Simulation summary

Q: What does HSE06 give for CrIn$_2$MgF$_6$ [I4/mmm, No. 139]?
A: The theoretical lowest direct bandgap is 2.40 eV.